DFT-PBEsol run on cubic In4Sb3N in P-43m finished: mass per unit volume = 6.055 g/cc, mean nearest-neighbour (NN) spacing = 2.460 Å, cell length a = 6.127 Å, mean Sb–neighbor distance (4 nearest neighbors) = 2.814 Å, mean N–neighbor distance (4 nearest neighbors) = 2.247 Å
DFT-HSE06 run on wolframite indium niobate, at 2 GPa finished: calculated minimum direct band gap = 5.063 eV
WC run on MgZn2F6 in P-31m finished: calculated bandgap = 4.46 eV
PET-MAD-S 1.6+D3(BJ) (machine-learned potential) run on 3R-CuYO2, -2% uniaxial strain along [11-20] finished: average volume per atom = 15.0 A^3/atom
DFT-PBEsol run on cubic CdHe2TiF6 in Fm-3m (remark: doubtful) finished: m_e* = 7.82 m₀
HISS run on hexagonal Ti4C2AsP in P-6m2, on the lattice of Ti4C2SbP finished: N(E) within ~0.2 eV of E_F = 0.525 states/eV per atom
DFT (LDA) run on cubic BeLi2Si in F-43m (remark: doubtful: the gap is so narrow that the bands may be inverted) finished: m_e* = 0.41 m₀
vdW-DF3-opt1 run on monoclinic SnCu2BaS2Se2 in C2 (remark: doubtful: it includes the strain energy of another functional's geometry) finished: ΔE_f = -0.78 eV/atom